At the r2SCAN+rVV10 level, the reaction Hf-O + H2 → Hf-H + H-O of one molecule with one Hf-O bond in non-crystalline La2Hf2O7 (at one 2.15 Å bond picked for a low transition state and for a low product, with the attacked Hf bonded to 6 O, and the leaving O to 2 Hf and 2 La at angles of 90°, 123° and 126° to the bond, with the molecule beside it, before it reacts) (remark: a learned potential made the glass; other bonds change too) shows a QTAIM charge of the attacked Hf center of 2.50 e, a net Bader charge on the departing O of -1.35 e, a partial charge (Bader) on the attacking H of the molecule of -0.02 e and a net atomic charge of the transferred H from Bader analysis of -0.02 e.

According to r2SCAN+rVV10, the reaction Hf-O + H2 → Hf-H + H-O of one molecule with one Hf-O bond in non-crystalline Hf2Si2O5N2 (at one 1.96 Å bond picked for a low transition state, with the attacked Hf bonded to 4 O and 2 N, and the leaving O to 1 Si and 1 Hf at an angle of 131° to the bond, at the transition state) (remark: a learned potential made the glass; the attacked bond doesn't fully break) has a QTAIM charge of the attacked Hf center of 2.48 e, a net Bader charge on the departing O of -1.42 e, a partial charge (Bader) on the attacking H of the molecule of -0.49 e and a net atomic charge of the transferred H from Bader analysis of 0.50 e.